| formula | space group | case | theory | remark | result |
|---|---|---|---|---|---|
| C54 titanium disilicide | - | N interstitial migration, path: the lowest for long-range travel along one line | DFT-PBEsol | not checked against measurements | migration barrier 0.86 eV |
| Mo vacancy on Si-terminated A15 Mo3Si(110) | - | unreconstructed, termination with the lowest surface energy | RPBE | the same calculation in r2SCAN missed its lab check on pure metals' adatoms; uses lower magnetic states in which it wasn't relaxed | migration barrier (along [001]) 1.31 eV; activation energy of diffusion, formation plus migration (along [001], stoichiometric crystal at 300 °C) 2.88 eV; migration barrier counted from the lowest metastable state on its path (along [001]) 0.87 eV; migration barrier (across [001]) 2.94 eV; activation energy of diffusion, formation plus migration (across [001], stoichiometric crystal at 300 °C) 4.51 eV |
| diffusion of the Si self-interstitial in bulk fluorite CoSi2 | - | - | DFT-r2SCAN | not checked against measurements; the defect's lowest form includes an antisite, and might come apart | migration barrier 3.03 eV |
| diffusion of the Si vacancy along the (114)[1-10] symmetric tilt grain boundary in C11b MoSi2 | - | - | RPBE | not checked against measurements | migration barrier (along [1-10]) 0.28 eV; migration barrier (along [22-1]) 2.31 eV; migration barrier in the easiest direction minus the bulk's -0.25 eV; migration barrier in the easiest direction minus the bulk's, plus the segregation energy -2.58 eV |
| fcc copper | - | vacancy-mediated vanadium diffusion on the Cu sublattice, path: the lowest for long-range travel | RPBE | - | migration barrier 0.63 eV |
| Sc adatom on Al-terminated L12 Al3Sc(110) | - | unreconstructed, termination with the lowest surface energy | DFT-PBEsol | the same calculation in r2SCAN missed its lab check on pure metals' adatoms; its lowest form is Sc on Al's site plus Al adatom | migration barrier (along [001]) 0.91 eV; activation energy of diffusion, formation plus migration (along [001], stoichiometric crystal at 300 °C) 1.74 eV; saddle-point energy relative to the unreconstructed defect (along [001]) 0.91 eV; migration barrier (across [001]) 0.92 eV; activation energy of diffusion, formation plus migration (across [001], stoichiometric crystal at 300 °C) 1.74 eV; saddle-point energy relative to the unreconstructed defect (across [001]) 0.92 eV |
| single Zr adatom on the Si-terminated surface of the CrB-type ZrSi(010) slab | - | unreconstructed, termination with the lowest surface energy | DFT-PBEsol | the same calculation in r2SCAN missed its lab check on pure metals' adatoms; uses lower magnetic states in which it wasn't relaxed | migration barrier (along [001]) 0.38 eV; activation energy of diffusion, formation plus migration (along [001], stoichiometric crystal at 300 °C) 3.21 eV; migration barrier (across [001]) 0.23 eV; activation energy of diffusion, formation plus migration (across [001], stoichiometric crystal at 300 °C) 3.05 eV |
| tetragonal copper dialuminide (CuAl₂) | #140 | Mg diffusion by exchange with a vacancy, substituting for Al, as a complex with a vacant Al site | optB86b-vdW on r2SCAN geometries | not checked against measurements; an upper bound; activation energies built on it missed their lab check | migration barrier (within the (110) plane) 0.97 eV; upper bound on the migration barrier (in all three dimensions) 1.34 eV; top of the highest hop in which the guest moves (above the lowest guest-vacancy pair) 0.76 eV |
| cubic diamond (carbon) | - | Ar interstitial migration, path: the lowest for long-range travel, charge 0 | DFT-r2SCAN | - | migration barrier 2.55 eV |
| diffusion of the O self-interstitial along the (101) twin boundary in monoclinic ZrO2 | - | charge state -2 | DD-PBE0 | not checked against measurements; no finite-size charge correction | migration barrier (along [010]) 0.73 eV; migration barrier (along [-101]) 0.56 eV; migration barrier in the easiest direction minus the bulk's 0.34 eV |
| Os2Al3 | I4/mmm | Al vacancy | RPBE | the same calculation in r2SCAN missed its lab check on diffusion in compounds; uses lower magnetic states in which it wasn't relaxed | migration barrier (in the basal plane) 0.87 eV; activation energy of diffusion, formation plus migration (in the basal plane, stoichiometric crystal at 300 °C) 3.04 eV; migration barrier (along c) 1.94 eV; activation energy of diffusion, formation plus migration (along c, stoichiometric crystal at 300 °C) 4.12 eV |
| migration of the aluminum self-interstitial along the Σ3 (112) symmetric grain boundary ([11̄0] tilt axis) in CsCl-type RhAl | - | - | RPBE | not checked against measurements | migration barrier (along [1-10]) 0.45 eV |
| diffusion of the interstitial H along the Σ7 (321)[-111] symmetric tilt grain boundary in diamond-cubic Si | - | charge state +1 | DFT-PBEsol | not checked against measurements; no finite-size charge correction | migration barrier (along [-111]) 0.75 eV; migration barrier (along [1-45]) 0.78 eV; migration barrier in the easiest direction minus the bulk's 0.44 eV |
| the Al vacancy on Al-terminated C2/m CuAl(110) | - | ideal cut, lowest-energy termination, cell with β = 125° | DFT-PBEsol | the same calculation in r2SCAN missed its lab check on pure metals' adatoms; a lower form of the defect may exist; this ideal face wouldn't be stable in equilibrium; the path runs obliquely to this direction | migration barrier (along [1-10]) 0.67 eV; activation energy of diffusion, formation plus migration (along [1-10], stoichiometric crystal at 300 °C) 0.90 eV; migration barrier (across [1-10]) 0.67 eV; activation energy of diffusion, formation plus migration (across [1-10], stoichiometric crystal at 300 °C) 0.90 eV |
| TiC | Fm-3m | Ni migration by the interstitial mechanism | HSE06 on r2SCAN geometries | not checked against measurements; a hybrid on so coarse a k-mesh is unreliable in a metal | migration barrier (in all three dimensions) 1.63 eV |
| hexagonal tantalum mononitride (TaN) | #187 | Cu diffusion by exchange with a vacancy, substituting for N, as a complex with a vacant N site | RPBE on r2SCAN geometries | not checked against measurements; activation energies built on it missed their lab check | migration barrier (within the (001) plane) 2.95 eV; upper bound on the migration barrier (in all three dimensions) 5.13 eV; top of the highest hop in which the guest moves (above the lowest guest-vacancy pair) 0.64 eV |
| orthorhombic lutetium monosilicide (LuSi) | #63 | Luᵢ center | DFT-r2SCAN | this method missed its lab check on diffusion in compounds; its lowest form is Lu on Si's site plus Si interstitial | migration barrier (along a) 0.99 eV; activation energy of diffusion, formation plus migration (along a, stoichiometric crystal at 300 °C) 7.65 eV; migration barrier counted from the lowest metastable state on its path (along a) 0.87 eV; migration barrier (along b) 1.73 eV; activation energy of diffusion, formation plus migration (along b, stoichiometric crystal at 300 °C) 8.40 eV; migration barrier counted from the lowest metastable state on its path (along b) 1.62 eV |
| cubic nickel disilicide (NiSi₂) | #225 | Niᵢ center | DFT-PBEsol | the same calculation in r2SCAN missed its lab check on diffusion in compounds | migration barrier 1.57 eV |
| tetragonal dititanium nitride (Ti₂N) | #136 | Ta diffusion by exchange with a vacancy, substituting for Ti, as a complex with a vacant Ti site | RPBE on r2SCAN geometries | not checked against measurements; activation energies built on it missed their lab check | migration barrier (in all three dimensions) 3.01 eV; top of the highest hop in which the guest moves (above the lowest guest-vacancy pair) 3.01 eV |
| diffusion of the Al vacancy along the coincidence interface of Al-terminated θ-CuAl2(001) with O-terminated α-quartz SiO2(0001) | - | 3:5 surface unit cells, twist angle 15°, in-plane strain in SiO₂ of 3.5% and -0.4% | DFT-r2SCAN | this method missed its lab check; an idealized interface; may depend on the cell's width | migration barrier (along [010]) 1.28 eV; migration barrier (along [-100]) 1.28 eV; migration barrier in the easiest direction minus the bulk's 0.73 eV; migration barrier in the easiest direction minus the bulk's, plus the segregation energy -0.77 eV |
| Cu adatom on Al-terminated D513 Cu2Al3(0001) | - | unreconstructed surface | DFT-r2SCAN | this method missed its lab check on pure metals' adatoms; no saddle was resolved above the path's highest minimum; the saddle point is unconfirmed; another, rearranged cut of this plane is lower; this ideal face wouldn't be stable in equilibrium | migration barrier 1.37 eV |
| diffusion of the Al self-interstitial along the Σ7 (321)[-111] symmetric tilt grain boundary in CsCl-type RuAl | - | - | DFT-r2SCAN | not checked against measurements; a path might leave an antisite behind; may depend on the cell's width | migration barrier (along [1-45]) 2.34 eV |
| wurtzite GaN | P63mc | Zn migration by the vacancy mechanism, path: the lowest for long-range travel within one plane, on Ga's site, paired with a vacancy of Ga, charge -4 | DFT-r2SCAN | the pair may not be bound; not checked against measurements | migration barrier 2.19 eV |
| orthorhombic Al₃Ni₅ | #65 | Ni–Al vacancy pair, cell chosen so that a < b | RPBE | the same calculation in r2SCAN missed its lab check on diffusion in compounds; a lower path may exist | migration barrier (along a) 1.31 eV; activation energy of diffusion, formation plus migration (along a, stoichiometric crystal at 300 °C) 3.58 eV; migration barrier counted from the lowest metastable state on its path (along a) 1.20 eV; migration barrier (along b) 1.16 eV; activation energy of diffusion, formation plus migration (along b, stoichiometric crystal at 300 °C) 3.43 eV; migration barrier counted from the lowest metastable state on its path (along b) 1.05 eV |